| crystal | space group | case | theory | remark | result |
|---|---|---|---|---|---|
| AuGaTe2 | P3m1 | +1% biaxial strain in the (0001) plane | PET-MAD-S 1.6 (machine-learned potential) | - | mean atomic volume 31.3 Å^3/atom |
| Ti2SiGe | P2/m | +3% biaxial strain in the (001) plane | PBEsol | without LO-TO splitting | highest Γ-point phonon frequency 322 cm^-1 |
| tetragonal ordered Mg0.5Zn0.5Se | P-4m2 | - | PBEsol | - | crystallographic density Dx 4.250 g cm⁻³; average nearest-neighbour interatomic distance 2.493 Å; a 4.076 Å; c-axis lattice parameter 11.65 Å; Se-site bond length averaged over the 4 nearest neighbours 2.506 Å |
| Zn2SSe | P-4m2 | - | LDA | without LO-TO splitting | highest Γ-point phonon frequency 298 cm^-1 |